Within r2SCAN + SOC, free carriers (electrons) in Cu2S3SeSiZn (Cm) is found to have a maximum power factor per unit relaxation time (PF/τ) at 300 K of 5.5 ×10¹⁰ W/(m K² s), a maximum power factor per unit relaxation time (PF/τ) at 600 K of 23 ×10¹⁰ W/(m K² s) and a maximum power factor per unit relaxation time (PF/τ) at 900 K of 50 ×10¹⁰ W/(m K² s). Free carriers (electrons) in N2NbY (P6_3/mmc) was studied in HSE06 + SOC, where its (PF/τ)_max (600 K, abs(S) ≥ 100 μV/K) equals 26 ×10¹⁰ W/(m K² s).